Q: What does r2SCAN give for kyawthuite (BiSbO4) (space group C2/c)?
A: The rms displacement along one axis (O, 0 K) is 5.6 pm, the rms displacement along one axis (O, 300 K) is 8.3 pm, the rms displacement along one axis (Sb, 0 K) is 2.8 pm, the rms displacement along one axis (Sb, 300 K) is 5.5 pm, the rms displacement along one axis (Bi, 0 K) is 3.1 pm and the rms displacement along one axis (Bi, 300 K) is 7.8 pm.

Task: estimate the r2SCAN result for ottemannite Sn2S3 (space group Pnma).
Answer: rms displacement along one axis (S, 0 K) 5.3 pm, rms displacement along one axis (S, 300 K) 10.8 pm, rms displacement along one axis (Sn, 0 K) 4.3 pm and rms displacement along one axis (Sn, 300 K) 11.9 pm

Task: estimate the r2SCAN result for half-Heusler LiCdAs.
Answer: rms displacement along one axis (Li, 0 K) 9.8 pm, rms displacement along one axis (Li, 300 K) 14.4 pm, rms displacement along one axis (As, 0 K) 4.3 pm, rms displacement along one axis (As, 300 K) 9.6 pm, rms displacement along one axis (Cd, 0 K) 4.4 pm and rms displacement along one axis (Cd, 300 K) 11.3 pm

Task: estimate the r2SCAN result for orthorhombic Sr2MgSb2 (space group Cmc21).
Answer: rms displacement along one axis (Mg, 0 K) 6.1 pm, rms displacement along one axis (Mg, 300 K) 11.6 pm, rms displacement along one axis (Sr, 0 K) 4.7 pm, rms displacement along one axis (Sr, 300 K) 12.2 pm, rms displacement along one axis (Sb, 0 K) 4.1 pm and rms displacement along one axis (Sb, 300 K) 10.8 pm

Task: estimate the r2SCAN result for hexagonal La3CuSnSe7 (space group P63).
Answer: rms displacement along one axis (La, 0 K) 3.8 pm and rms displacement along one axis (La, 300 K) 9.5 pm

Task: estimate the r2SCAN result for trigonal SrCa2O3 (space group P-3m1).
Answer: rms displacement along one axis (O, 0 K) 5.8 pm, rms displacement along one axis (O, 300 K) 8.0 pm, rms displacement along one axis (Ca, 0 K) 4.5 pm, rms displacement along one axis (Ca, 300 K) 7.3 pm, rms displacement along one axis (Sr, 0 K) 3.7 pm and rms displacement along one axis (Sr, 300 K) 7.1 pm

Task: estimate the r2SCAN result for orthorhombic HfZrO4 (space group Cmmm).
Answer: rms displacement along one axis (O, 0 K) 5.5 pm, rms displacement along one axis (O, 300 K) 7.6 pm, rms displacement along one axis (Zr, 0 K) 3.3 pm, rms displacement along one axis (Zr, 300 K) 6.4 pm, rms displacement along one axis (Hf, 0 K) 2.8 pm and rms displacement along one axis (Hf, 300 K) 6.1 pm

Task: estimate the r2SCAN result for triclinic Hf3TiO8 (space group P-1).
Answer: rms displacement along one axis (O, 0 K) 5.3 pm, rms displacement along one axis (O, 300 K) 7.2 pm, rms displacement along one axis (Ti, 0 K) 3.8 pm, rms displacement along one axis (Ti, 300 K) 6.3 pm, rms displacement along one axis (Hf, 0 K) 2.6 pm and rms displacement along one axis (Hf, 300 K) 5.3 pm

Task: estimate the r2SCAN result for tetragonal CuGaSiSe4 (space group I-4).
Answer: rms displacement along one axis (Se, 0 K) 4.3 pm and rms displacement along one axis (Se, 300 K) 9.9 pm

Task: estimate the r2SCAN result for pyrite-type MgO2 (remark: The zero-point shift is larger than 1.5 eV, far beyond any that we have tested, so it's doubtful).
Answer: rms displacement along one axis (O, 0 K) 5.3 pm, rms displacement along one axis (O, 300 K) 7.0 pm, rms displacement along one axis (Mg, 0 K) 4.8 pm and rms displacement along one axis (Mg, 300 K) 6.8 pm

Task: estimate the r2SCAN result for monoclinic Ge(TeO3)2 (space group P21/c).
Answer: rms displacement along one axis (O, 0 K) 5.8 pm, rms displacement along one axis (O, 300 K) 10.2 pm, rms displacement along one axis (Ge, 0 K) 3.6 pm, rms displacement along one axis (Ge, 300 K) 8.1 pm, rms displacement along one axis (Te, 0 K) 3.5 pm and rms displacement along one axis (Te, 300 K) 8.7 pm

Task: estimate the r2SCAN result for BaCu2O2 (space group I41/amd).
Answer: rms displacement along one axis (O, 0 K) 6.4 pm, rms displacement along one axis (O, 300 K) 12.1 pm, rms displacement along one axis (Cu, 0 K) 5.2 pm, rms displacement along one axis (Cu, 300 K) 12.6 pm, rms displacement along one axis (Ba, 0 K) 4.0 pm and rms displacement along one axis (Ba, 300 K) 10.5 pm

Task: estimate the r2SCAN result for trigonal CaMg2As2 (space group P-3m1).
Answer: rms displacement along one axis (Mg, 0 K) 5.7 pm, rms displacement along one axis (Mg, 300 K) 9.7 pm, rms displacement along one axis (Ca, 0 K) 5.4 pm, rms displacement along one axis (Ca, 300 K) 10.2 pm, rms displacement along one axis (As, 0 K) 4.2 pm and rms displacement along one axis (As, 300 K) 8.6 pm

Q: What does r2SCAN give for tetragonal Ag2BeGeS4 (space group I-4)?
A: The rms displacement along one axis (Ag, 0 K) is 5.4 pm and the rms displacement along one axis (Ag, 300 K) is 16.0 pm.

Task: estimate the r2SCAN result for monoclinic Rb6Au2I3Br (space group C2/m).
Answer: rms displacement along one axis (Br, 0 K) 5.9 pm, rms displacement along one axis (Br, 300 K) 18.6 pm, rms displacement along one axis (Rb, 0 K) 5.8 pm, rms displacement along one axis (Rb, 300 K) 19.0 pm, rms displacement along one axis (I, 0 K) 5.4 pm and rms displacement along one axis (I, 300 K) 19.0 pm

Task: estimate the r2SCAN result for clinopyroxene MgGeO3.
Answer: rms displacement along one axis (O, 0 K) 5.3 pm, rms displacement along one axis (O, 300 K) 7.5 pm, rms displacement along one axis (Mg, 0 K) 5.0 pm, rms displacement along one axis (Mg, 300 K) 7.3 pm, rms displacement along one axis (Ge, 0 K) 3.4 pm and rms displacement along one axis (Ge, 300 K) 6.1 pm

Task: estimate the r2SCAN result for 4H-SiC.
Answer: rms displacement along one axis (C, 0 K) 4.7 pm, rms displacement along one axis (C, 300 K) 5.4 pm, rms displacement along one axis (Si, 0 K) 3.9 pm and rms displacement along one axis (Si, 300 K) 4.9 pm

Q: What does r2SCAN give for cubic antiperovskite Ca3BiN?
A: The rms displacement along one axis (N, 0 K) is 5.9 pm, the rms displacement along one axis (N, 300 K) is 8.1 pm, the rms displacement along one axis (Ca, 0 K) is 5.2 pm, the rms displacement along one axis (Ca, 300 K) is 9.4 pm, the rms displacement along one axis (Bi, 0 K) is 3.4 pm and the rms displacement along one axis (Bi, 300 K) is 8.8 pm.

Task: estimate the r2SCAN result for orthorhombic AgInSnS4 (space group Imma).
Answer: rms displacement along one axis (Sn, 0 K) 3.8 pm and rms displacement along one axis (Sn, 300 K) 9.5 pm

Task: estimate the r2SCAN result for hexagonal CdSe.
Answer: rms displacement along one axis (Se, 0 K) 4.6 pm, rms displacement along one axis (Se, 300 K) 13.4 pm, rms displacement along one axis (Cd, 0 K) 4.8 pm and rms displacement along one axis (Cd, 300 K) 15.2 pm

Q: What does r2SCAN give for rhombohedral Ca3MoO6 (space group R-3)?
A: The rms displacement along one axis (O, 0 K) is 5.7 pm, the rms displacement along one axis (O, 300 K) is 9.4 pm, the rms displacement along one axis (Ca, 0 K) is 4.7 pm, the rms displacement along one axis (Ca, 300 K) is 8.8 pm, the rms displacement along one axis (Mo, 0 K) is 3.4 pm and the rms displacement along one axis (Mo, 300 K) is 7.8 pm.

Task: estimate the r2SCAN result for orthorhombic Cu2ZnSiSe4 (space group Pmn21).
Answer: rms displacement along one axis (Si, 0 K) 4.8 pm, rms displacement along one axis (Si, 300 K) 8.7 pm, rms displacement along one axis (Cu, 0 K) 5.3 pm, rms displacement along one axis (Cu, 300 K) 12.5 pm, rms displacement along one axis (Zn, 0 K) 4.9 pm and rms displacement along one axis (Zn, 300 K) 11.4 pm

Q: What does r2SCAN give for InGa3N4 (space group Cm)?
A: The rms displacement along one axis (N, 0 K) is 4.9 pm, the rms displacement along one axis (N, 300 K) is 6.5 pm, the rms displacement along one axis (Ga, 0 K) is 3.6 pm, the rms displacement along one axis (Ga, 300 K) is 6.1 pm, the rms displacement along one axis (In, 0 K) is 3.3 pm and the rms displacement along one axis (In, 300 K) is 6.4 pm.

Q: What does r2SCAN give for orthorhombic RuTe2?
A: The rms displacement along one axis (Ru, 0 K) is 3.1 pm, the rms displacement along one axis (Ru, 300 K) is 5.7 pm, the rms displacement along one axis (Te, 0 K) is 3.1 pm and the rms displacement along one axis (Te, 300 K) is 6.2 pm.

Q: What does r2SCAN give for 2-MnP4?
A: The rms displacement along one axis (P, 0 K) is 4.2 pm, the rms displacement along one axis (P, 300 K) is 5.9 pm, the rms displacement along one axis (Mn, 0 K) is 3.4 pm and the rms displacement along one axis (Mn, 300 K) is 4.9 pm.

Task: estimate the r2SCAN result for orthorhombic BaSi6N8 (space group Imm2).
Answer: rms displacement along one axis (N, 0 K) 5.1 pm, rms displacement along one axis (N, 300 K) 6.6 pm, rms displacement along one axis (Si, 0 K) 3.9 pm, rms displacement along one axis (Si, 300 K) 5.3 pm, rms displacement along one axis (Ba, 0 K) 3.8 pm and rms displacement along one axis (Ba, 300 K) 8.7 pm

Task: estimate the r2SCAN result for monoclinic Sr2Hf3O8 (space group C2/m).
Answer: rms displacement along one axis (O, 0 K) 5.4 pm, rms displacement along one axis (O, 300 K) 8.4 pm, rms displacement along one axis (Sr, 0 K) 3.9 pm, rms displacement along one axis (Sr, 300 K) 8.1 pm, rms displacement along one axis (Hf, 0 K) 2.9 pm and rms displacement along one axis (Hf, 300 K) 7.0 pm

Task: estimate the r2SCAN result for orthorhombic AgGaO2 (space group Pna21) (remark: By 300 K the gap moves by over half of itself, which is too much for a theory of second order).
Answer: rms displacement along one axis (O, 0 K) 6.0 pm, rms displacement along one axis (O, 300 K) 11.7 pm, rms displacement along one axis (Ga, 0 K) 4.0 pm, rms displacement along one axis (Ga, 300 K) 9.7 pm, rms displacement along one axis (Ag, 0 K) 5.2 pm and rms displacement along one axis (Ag, 300 K) 15.2 pm

Q: What does r2SCAN give for rhombohedral GaAlP2 (space group R3m)?
A: The rms displacement along one axis (Al, 0 K) is 5.1 pm, the rms displacement along one axis (Al, 300 K) is 8.4 pm, the rms displacement along one axis (P, 0 K) is 4.7 pm, the rms displacement along one axis (P, 300 K) is 8.0 pm, the rms displacement along one axis (Ga, 0 K) is 4.2 pm and the rms displacement along one axis (Ga, 300 K) is 8.4 pm.

Task: estimate the r2SCAN result for α-TeO2.
Answer: rms displacement along one axis (O, 0 K) 6.3 pm, rms displacement along one axis (O, 300 K) 11.3 pm, rms displacement along one axis (Te, 0 K) 3.4 pm and rms displacement along one axis (Te, 300 K) 8.5 pm

Task: estimate the r2SCAN result for α-AlF3 (space group R-3c).
Answer: rms displacement along one axis (F, 0 K) 5.7 pm, rms displacement along one axis (F, 300 K) 8.5 pm, rms displacement along one axis (Al, 0 K) 4.1 pm and rms displacement along one axis (Al, 300 K) 6.1 pm

Task: estimate the r2SCAN result for monoclinic Si2SeS3 (space group Cm).
Answer: rms displacement along one axis (Si, 0 K) 5.4 pm, rms displacement along one axis (Si, 300 K) 14.5 pm, rms displacement along one axis (S, 0 K) 6.2 pm, rms displacement along one axis (S, 300 K) 16.3 pm, rms displacement along one axis (Se, 0 K) 5.2 pm and rms displacement along one axis (Se, 300 K) 16.3 pm